{"compound": "Ru", "space_group": "P63/mmc", "system": "free-standing 0.68 nm thick (11-20) film, 5 atomic layers, with 5 N atoms/nm² adsorbed in an ordered layer on the top face, 300 K, current along [1-100]", "method": "PBEsol on rescaled r2SCAN geometries", "remark": "not checked against measurements; functionals differ widely on its moments", "ballistic conductance per width (Fermi level shifted by -0.2 eV) [G₀/nm]": 6.31, "ballistic conductance per width (Fermi level shifted by -0.1 eV) [G₀/nm]": 5.45, "ballistic conductance per width (Fermi level shifted by +0.1 eV) [G₀/nm]": 7.36, "ballistic conductance per width (Fermi level shifted by +0.2 eV) [G₀/nm]": 6.59}
{"compound": "tin adatom on nickel (100)", "method": "RPBE", "distance to the nearest Ni atom (at the easiest hop's saddle) [Å]": 2.49, "height above the clean surface's outermost atom (at the easiest hop's saddle) [Å]": 2.10, "Bader charge (at the easiest hop's saddle) [e]": 0.41, "magnitude of its Hirshfeld spin moment (at the easiest hop's saddle) [μB]": 0.14}
{"compound": "zinc-blende GaAs", "system": "molybdenum in an interstitial position, in the lowest form on its migration path", "method": "GGA-PBEsol", "remark": "the same calculation in r2SCAN missed its lab check", "lowest principal value of the elastic dipole (positive if it expands the crystal) (charge +2, Fermi level at the valence band top) [eV]": 4.8, "middle principal value of the elastic dipole (positive if it expands the crystal) (charge +2, Fermi level at the valence band top) [eV]": 5.1, "highest principal value of the elastic dipole (positive if it expands the crystal) (charge +2, Fermi level at the valence band top) [eV]": 5.1}
{"compound": "the third transition state in the aqueous cleavage of the Ge-Ge bond of Ge(GeH3)(OH)F-GeH3 (a cluster model of germanium) by HF2⁻", "system": "3 further explicit waters, etchant at 1 mol/L, associative path; at this point: H transfer", "method": "ωB97M-V/SMD//B3LYP-D4", "intrinsic atomic orbital charge on the central Ge [e]": 1.43, "intrinsic atomic orbital charge on the leaving Ge [e]": -0.19}
{"compound": "hydroxylated monoclinic HfO2(-111), with 2.3 terminal OH and 2.3 bridging OH per nm²", "system": "band of the O-H stretch of OH bonded to Hf (one mode per cell) at the reacting site before the step O-H* + TaCl5 → O-TaCl4* + HCl, 1.3 nm² cell", "method": "GGA-PBEsol", "remark": "not checked against measurements", "infrared intensity (per cell, field normal to the surface) [km/mol]": 11}
{"compound": "hydrogenated amorphous carbon with 36 atomic percent hydrogen (simulated as C96H54)", "system": "reaction C=C + HBr → C(Br)-CH of one molecule with one C=C bond, at one 1.34 Å bond picked as typical, with the attacked C bonded to 1 H and 2 C, and the double bond's other C to 3 C at angles of 114° and 123° to the bond, with the molecule beside it, before it reacts", "method": "r2SCAN+rVV10", "remark": "the glass is a bond-switching model; other bonds change too; the molecule is no longer intact at the start", "distance from the attacked C to the double bond's other C [Å]": 1.51, "distance from the attacked C to the molecule's Br [Å]": 3.96, "distance from the molecule's Br to the transferred H [Å]": 2.29, "distance from the double bond's other C to the transferred H [Å]": 1.10}
{"compound": "t-phase HfO2 (P42/nmc) with 6.25% Ba (cation-site basis) and 3.12% compensating O vacancies (O-site basis)", "system": "clamped to the polar phase's (111) plane at 0% biaxial strain, in its own lowest orientation, one quasi-random Hf30Ba2O62 cell", "method": "r2SCAN+rVV10", "remark": "not checked against measurements; the tetragonal cell is distorted, and is tetragonal only on average", "mean optical permittivity": 4.67}
{"compound": "thermal atomic layer deposition of NiAl on the aluminum-terminated (100) surface of NiAl from Ni(TMEDA)Cl2 followed by AlH(CH3)2", "system": "doses: 10 Pa for 2 s then 100 Pa for 10 s, with 5 s purges, tmeda: tetramethylethylenediamine", "method": "a mean-field microkinetic model on optB88-vdW//rev-vdW-DF2 (worse than guessing on published processes)", "remark": "this model missed its lab check; growth from the precursor alone may be false; the precursor already loosens a ligand as it lands; the model has no sink for the precursor's carbon, so any that stays limits growth; saturation is unsure, as dense layers rebuild the surface; the cycles deposit an excess of the co-reactant's metal, off the film's composition, with solid C favoured; the amount may depend on the film's assumed reach; the co-reactant alone keeps depositing its own metal", "net Al growth per cycle (100 °C) [atoms/nm²]": 110, "net Ni growth per cycle (100 °C) [atoms/nm²]": 14, "net Al growth per cycle (200 °C) [atoms/nm²]": 9800, "net Ni growth per cycle (200 °C) [atoms/nm²]": 14, "net Al growth per cycle (300 °C) [atoms/nm²]": 140000, "net Ni growth per cycle (300 °C) [atoms/nm²]": 12}
{"compound": "gallium diffusion along the Σ5 (310)[001] symmetric tilt grain boundary in fcc copper", "method": "GGA-PBEsol", "remark": "the same calculation in r2SCAN missed its lab check", "activation energy including any defect formation (along [001]) [eV]": 0.77, "activation energy including any defect formation (along [1-30]) [eV]": 1.03, "activation energy in the easiest direction minus the bulk's [eV]": -1.20, "activation energy in the easiest direction minus the bulk's, plus the segregation energy [eV]": -1.41}
{"compound": "4H-SiC", "system": "beryllium–germanium defect pair (Be_Si–Ge_Si), 4H polytype, charge -2, on the Si site with 4 C at 1.89 to 1.90 Å", "method": "r²SCAN", "remark": "such values missed their lab check", "initial-state C 1s binding-energy shift from the perfect crystal (one atom 3.4 Å from the defect's centre) [eV]": -0.62, "initial-state Si 2p binding-energy shift from the perfect crystal (mean over 4 atoms 4.0 Å from the defect's centre) [eV]": -0.92, "initial-state Si 2p binding-energy shift from the perfect crystal (one atom 4.5 Å from the defect's centre) [eV]": -0.93}
{"compound": "β-Si3N4(0001) surface with 6.0 NH2/nm² and 6.0 NH/nm²", "system": "reaction B-N-H* + AlCl3 → B-N-AlCl2* + HCl (next cycle's ligand exchange; following N-H* + BCl3 → N-BCl2* + HCl and then N-BCl2* + NH3 → N-BCl(NH2)* + HCl and then N-BCl(NH2)* + NH3 → N-B(NH2)2* + HCl; the grafted B is bonded to one NH of the surface), 1.50 nm² cell", "method": "rev-vdW-DF2//r2SCAN+rVV10", "remark": "r2SCAN+rVV10 missed its lab check on barriers", "activation barrier (from the adsorbed state) [eV]": 0.76, "transition-state energy (relative to the separated reactants) [eV]": -1.29, "reverse barrier (from the adsorbed products) [eV]": 0.03, "overall barrier (largest rise from any state to a later one, desorption included) [eV]": 1.17}
{"compound": "adlayer of IrCp on Ir(100)", "system": "1.86 nm² cell", "method": "rev-vdW-DF2", "remark": "a forced packing, past saturation", "work function (5.4 per nm²) [eV]": 3.89, "mean Bader charge per adsorbate (5.4 per nm²) [e]": -0.01}